First-principles data

rock-salt MgO with 1 Be for Mg in 16 formula units, (001) film clamped to the lattice of NbN, space group Cm, pseudocubic axes a ≤ b, single domain at 0 K and fixed strain | PBEsol (remark: the same calculation in r2SCAN+rVV10 missed its lab check; r2SCAN+rVV10 misses the rise in permittivity seen in real (Be,Mg)O films) | isotropic average of the static dielectric tensor: 14.7 | static ε$_{r}$ perpendicular to the film surface: 8.07 | static dielectric constant along a: 18.0 | zero-frequency dielectric constant for E ∥ b: 18.0 | static dielectric tensor component ε$_{cc}$: 8.07